Calculated properties

1. Ca3Mg8NaP7S (space group #156): HSE06 net magnetic moment 0.00 μB per atom
2. Be3HgTe4 (space group #5), (11-2) facet: r2SCAN surface energy 0.32 J/m²
3. Mg4SbBr5 (space group I41/amd): r2SCAN+rVV10 net magnetic moment 0.00 μB per atom
4. ThCr2Si2-type SrPd2Sb2 (space group I4/mmm): r2SCAN+rVV10 net magnetic moment 0.00 μB per atom
5. GaLiO4Zn2 (space group #121), temperature: 300, grain: 20: Boltzmann equation in r2SCAN mean lattice thermal conductivity at 300 K by the Boltzmann equation in r2SCAN 24.35 W/(m K), lattice thermal conductivity in its worst direction at 300 K by the Boltzmann equation in r2SCAN 22.24 W/(m K), ratio of the best direction's lattice thermal conductivity to the worst's at 300 K by the Boltzmann equation in r2SCAN 1.28, mean width of the phonons, as a share of their frequency, at 300 K by the Boltzmann equation in r2SCAN 1.06 %, share of the lattice thermal conductivity that is tunnelling between modes at 300 K by the Boltzmann equation in r2SCAN 0.69 %, mean lattice thermal conductivity in r2SCAN at 300 K in grains of 20 nm 5.6 W/(m K)
6. ReSc2Tc3 (space group #194), (0001) facet: r2SCAN work function 3.00 eV
7. GeLi6Mg2S6 (space group #148): r2SCAN computed band gap 3.21 eV
8. AsSiTe (space group #52), temperature: 600, bands: hse06, carriers: electrons, doping: 19: perturbation theory (r2SCAN) electronic permittivity, as AMSET was given it 8.9
9. CrNa4O6Sb (space group #5): r2SCAN+U, with HSE06's ε∞ static dielectric constant 8.8
10. O7Ti2Tl2 (space group #19), gap: G0W0, wavelength: 248, period: 100, width: 30, height: 150: Meep, on r2SCAN with the gap of G0W0 from r2SCAN wire-grid extinction ratio at 248 nm 43.9 dB, wire-grid transmittance at 248 nm 43 %
11. B2CIn2Ti4 (space group #166): r2SCAN net magnetic moment 0.00 μB per atom
12. Ca3PbSe4 (space group I4/mmm), (101) surface: r2SCAN+rVV10 surface energy 0.57 J/m²
13. In7NbS2 (space group #164): r2SCAN net magnetic moment 0.00 μB per atom
14. Cu2O3Sn (space group #2): r2SCAN density 6.03 g/cm³, energy above competing phases 132 meV/atom, cohesive energy 4.32 eV/atom
15. Te2S (space group C2): r2SCAN shear modulus 9 GPa, Young's modulus 23 GPa
16. Al2As3Ga (space group #36): HSE06 formation energy -0.55 eV per atom
17. CuAl3As2Te2 (space group P-4m2): r2SCAN density 4.56 g/cm³, energy above competing phases 16 meV/atom, cohesive energy 3.63 eV/atom
18. IrSi3Tc (space group #116): r2SCAN volume 14.1 Å³ per atom
19. AlFeO8V2 (space group #2): HSE06, on the structure from r2SCAN+U electronic permittivity 4.92
20. Si3As4O12 (space group C2): HSE06 computed least direct gap 4.93 eV, computed band gap with spin-orbit coupling 4.67 eV
21. AgAuCuTe6Y3 (space group #1): AMSET without the carriers' screening of phonons (r2SCAN's bands fitted to HSE06's, with spin-orbit coupling) share of polar phonons in the pure crystal's scattering of holes at 900 K 97 %, ratio of the best axis's peak power factor with holes at 900 K by AMSET to the worst axis's at that doping 1.1, peak power factor with holes at 900 K by AMSET along the best axis 13.8 μW/(cm K²), conductivity with 10¹⁹ holes per cm³ at 900 K by AMSET 38 S/cm, mobility with 10¹⁹ holes per cm³ at 900 K by AMSET 24 cm²/(V s)
22. K2ZnV2O7 (space group P-421m), (102) surface: r2SCAN+rVV10 (remark: perhaps lowered by a distortion) surface energy 0.51 J/m²
23. Ca2Cu3Mg2Zn12 (space group #166): r2SCAN net magnetic moment 0.00 μB per atom
24. zincblende magnesium selenide (space group #216): DD-r2SCANH with spin-orbit coupling excess of the least direct gap over the band gap by DD-r2SCANH 0.00 eV